ordered Rb0.5Li0.5CdBi [P-3m1] (temperature: 600) was studied in a constant relaxation time in r2SCAN with spin-orbit coupling, where its Seebeck coefficient without doping at 600 K equals -19 μV/K.

Within a constant relaxation time in r2SCAN with spin-orbit coupling, marcasite-type iron diselenide [Pnnm] (temperature: 600) is found to have a Seebeck coefficient without doping at 600 K of 97 μV/K.

Cl2SiY2 [P63mc] (temperature: 600, bands: hse06) was studied in Boltzmann transport at a constant relaxation time (r2SCAN's bands fitted to HSE06's, with spin-orbit coupling), where its Seebeck coefficient without doping at 600 K equals -230 μV/K.